First-principles data

| Crystal | Space group | System | Theory | Remark | A_iso(¹⁷⁷Hf) [MHz] | ¹⁷⁷Hf dipolar HFC A_dip (A∥ = A_iso + 2A_dip) [MHz] |
|---|---|---|---|---|---|---|
| monoclinic hafnium oxide | P21/c | Ba–Nb complex (BaHf–NbHf), charge 0, spin 1/2, about C1 symmetry, nucleus: Hf with 7 O at 2.00 to 2.77 Å, 2.77 Å from the atom with the most spin | PBEsol on HSE06 geometries | this charge is never the stable one; the isotropic part lacks core polarization | -11.8 | 0.03 |